First-principles data

transition-state theory on optB88-vdW//r2SCAN+rVV10 (no better than guessing on published processes) predicts that the initial uptake of MoCl5 after the inhibitor pinacolborane (100 Pa; a layer with a one-molecule gap in each cell wherever it stays) on Mo(110) (clean) vs. a-SiO$_{2}$ (4.1 OH nm⁻²) (at 10 Pa precursor) (remark: r2SCAN+rVV10 missed its lab check on sticking probabilities; first steps on ideal surfaces, not a film's selectivity; one patch of a glass that a learned potential made; the slab has a lower form; this approach missed its lab check on selectivity; uptake on Mo(110) is rough; uptake on SiO2 is rough) has an orders of magnitude by which uptake on Mo(110) is faster than on SiO$_{2}$ at 250 °C of 0.0, an orders of magnitude by which uptake on Mo(110) is faster than on SiO$_{2}$ at 400 °C of 0.4 and an orders of magnitude by which uptake on Mo(110) is faster than on SiO$_{2}$ at 550 °C of 1.0.